First-principles data

According to r²SCAN, orthorhombic CaCeO3 in Pnma has an E_form of -3.43 eV per atom.